Simulation summary

The reaction Hf(MeCp)2Me(OMe) → Hf(MeCp)2(OMe)* + Me* (with one of the surface's OH pulled off it and onto the Hf in the product's settled form, so that the unit has no bond to the surface; Hf(MeCp)2Me(OMe) = methoxo(methyl)bis(methylcyclopentadienyl)hafnium) on amorphous InGaZnO₄ with 6.9 OH per 100 Å² of surface (lateral cell area 1.16 nm², under 10 Pa of gas) was studied in transition-state theory on rev-vdW-DF2//r²SCAN+rVV10 (remark: this method missed its lab check on sticking probabilities; one patch of a glass that a learned potential made; the slab has a lower form; with estimated vibrations), where its log10(k/s⁻¹) from the adsorbed state at 250 °C equals 6.6.

The reaction O-H* + Hf(NMe2)4 → O-Hf(NMe2)3* + HNMe2 (Hf(NMe2)4 = tetrakis(dimethylamido)hafnium) at a full inhibitor layer of benzotriazole (bound by benzotriazole + OH* → C6H4N3* + H2O; 4.2 per nm²), less one molecule per cell, on amorphous HfO₂ with 6.7 OH per 100 Å² of surface (surface cell area 1.19 nm²) was studied in r²SCAN+rVV10 (remark: a surface atom is drawn up, over an unknown barrier; an unconfirmed saddle; one patch of a glass that a learned potential made), where its transition-state Bader charge of the reacting O atom equals -1.33 e, its transition-state Bader charge of the reacting H atom equals 0.57 e, its transition-state Bader charge of the reacting Hf atom equals 2.51 e and its transition-state Bader charge of the reacting N atom equals -1.24 e.

Within transition-state theory on optB88-vdW//r²SCAN+rVV10, GaCl3 adsorbed on a full inhibitor layer of aniline (bound by aniline → C6H6N* + ½ H2; 4.5 per nm²) on clean TiN(100) (surface cell area 1.78 nm²) (remark: not checked against measurements; its electronic state is in doubt; with estimated vibrations) is found to have an activation energy for molecular desorption from the Arrhenius equation at 250 °C of 0.88 eV, a log10 k_des (k_des in s⁻¹) for desorption of the intact molecule at 150 °C of 6.9, a log10 k_des (k_des in s⁻¹) for desorption of the intact molecule at 250 °C of 9.0 and a log10 k_des (k_des in s⁻¹) for desorption of the intact molecule at 350 °C of 10.3.

Within transition-state theory on rev-vdW-DF2//r²SCAN+rVV10, the reaction C7H18NSi* + H2O → SiMe3(NEt2) + OH* at a full inhibitor layer of (diethylamino)trimethylsilane (bound by SiMe3(NEt2) → SiC7H18N* + ½ H2; 1.9 per nm²) on bare Ru(0001) (1.57 nm² cell, gas at 10 Pa) (remark: r2SCAN+rVV10 missed its lab check on layers' densities and losses; other bonds change too) is found to have an Arrhenius desorption energy E_des of the gaseous product, T = 250 °C of 0.87 eV and a log10 of the desorption rate constant of the gaseous product in s⁻¹ at 250 °C of 9.2.

The reaction MoO2Cl2 → MoO2Cl* + Cl* at a full inhibitor layer of benzoic acid (bound by PhCOOH → C7H5O2* + ½ H2; 2.0 per nm²), less one molecule per cell, on clean (110) surface of molybdenum (lateral cell area 1.54 nm², under 10 Pa of gas) was studied in transition-state theory on r²SCAN+rVV10 (remark: not checked against measurements; with estimated vibrations), where its log10(r_fwd / s⁻¹) per site at 400 °C, reverse reaction neglected equals 4.2.

Tricarbonyl(trimethylenemethane)ruthenium adsorbed on a full inhibitor layer of butanethiol (bound by BuSH → C4H9S* + H*; 2.5 per nm²), less one molecule per cell, on clean TiC(100) (lateral cell area 1.21 nm², under 10 Pa of gas) was studied in transition-state theory on rev-vdW-DF2//r²SCAN+rVV10 (remark: not checked against measurements; with estimated vibrations), where its lg θ_eq for molecular adsorption at 250 °C, with no reactions considered equals -2.9.

Within transition-state theory on optB88-vdW//r²SCAN+rVV10, tetrakis(dimethylamido)hafnium adsorbed on a full inhibitor layer of (tert-butyl)(dimethylamino)dimethylsilane (bound by SiMe2(tBu)(NMe2) → SiC8H20N* + ½ H2; 2.0 per nm²) on clean (110) surface of tungsten (surface cell area 1.48 nm²) (remark: not checked against measurements; with estimated vibrations) is found to have an activation energy for molecular desorption from the Arrhenius equation at 250 °C of 0.84 eV, a log10 k_des (k_des in s⁻¹) for desorption of the intact molecule at 150 °C of 9.1, a log10 k_des (k_des in s⁻¹) for desorption of the intact molecule at 250 °C of 11.0 and a log10 k_des (k_des in s⁻¹) for desorption of the intact molecule at 350 °C of 12.3.

The reaction HfCp(OMe)3 → Hf(C5H5)(OMe)2* + OMe* (HfCp(OMe)3 = (cyclopentadienyl)trimethoxohafnium) at a full inhibitor layer of aniline (bound by aniline → C6H6N* + ½ H2; 5.4 per nm²), less one molecule per cell, on clean (111) surface of copper (lateral cell area 1.48 nm², under 10 Pa of gas) was studied in transition-state theory on r²SCAN+rVV10 (remark: not checked against measurements; a structure isn't fully relaxed; from a constrained structure, not a true saddle; with estimated vibrations), where its log10 of the pre-exponential factor for the reaction from the adsorbed state in s⁻¹ at 250 °C equals 10.5 and its log10(k/s⁻¹) from the adsorbed state at 250 °C equals -16.4.